First-principles data

Within r2SCAN, BaAg₂Ga₅ (Immm) is found to have a spectral extent of optical hyperbolicity of 0.00 eV and an average interband contribution to Im(ε) in the 800–2500 nm range of 47.
Rh₂PdAl₃ (P4/mmm) was studied in r2SCAN, where its ΔH_f equals -1.06 eV per atom.
Within r2SCAN+rVV10, C₂₄H₂₂CuN₄O₈ (P1̄) is found to have an avg. Bader vol. (N) of 13.2 Å³, an avg. Bader vol. (H) of 5.6 Å³, an avg. Bader vol. (Cu) of 12.5 Å³, an avg. Bader vol. (C) of 9.5 Å³ and an avg. Bader vol. (O) of 17.0 Å³.
BaSrPd (C2/m) was studied in r2SCAN+rVV10, where its spectral extent of optical hyperbolicity equals 0.00 eV and its average interband contribution to Im(ε) in the 800–2500 nm range equals 22.